Calculations on Ni3Ag3Sn2 (space group #99) with MACE-MPA-0 (machine-learned potential) yield a Voigt–Reuss–Hill shear modulus of 28.50 GPa, a Young's modulus (Voigt–Reuss–Hill average) of 77.21 GPa, an elastic stiffness constant C11 of 129.6 GPa, an elastic stiffness constant C12 of 71.59 GPa, an elastic stiffness constant C13 of 73.65 GPa and an elastic stiffness constant C33 of 103.7 GPa.

With DFT-LDA, we obtain for LiNbO3 (space group #127) a Voigt–Reuss–Hill shear modulus of 104.4 GPa, a Young's modulus (Voigt–Reuss–Hill average) of 258.9 GPa, a total energy with respect to the R3c structure of 100.4 meV atom⁻¹, a Voigt-Reuss-Hill Poisson ratio ν_VRH of 0.240 and a longitudinal sound velocity vl (polycrystalline) of 8.273 km/s. When LiNbO3 (R3c) is measured, the Young's modulus is 170 GPa, the Poisson's ratio is 0.25 and the longitudinal speed of sound is 7.43 km/s (single crystal, 290 K, at 500 MHz, pulse echo). When LiNbO3 (trigonal, R3c) is measured, the shear modulus is 66.2 GPa (single crystal, 293 K, Hill average of single-crystal constants, adiabatic, resonance).

With PBE+D3(BJ), we obtain for wurtzite CuI a Voigt–Reuss–Hill shear modulus of 13.77 GPa, a Young's modulus (Voigt–Reuss–Hill average) of 37.59 GPa, an elastic stiffness constant C11 of 65.02 GPa, an elastic stiffness constant C12 of 39.18 GPa and an elastic stiffness constant C13 of 32.36 GPa.

With PET-OMat-S (machine-learned potential), we obtain for InGa4As5 (space group #160) a Voigt–Reuss–Hill shear modulus of 33.33 GPa, a Young's modulus (Voigt–Reuss–Hill average) of 83.38 GPa, an elastic stiffness constant C11 of 104.6 GPa, an elastic stiffness constant C12 of 33.01 GPa, an elastic stiffness constant C13 of 27.73 GPa and an elastic stiffness constant C33 of 116.4 GPa.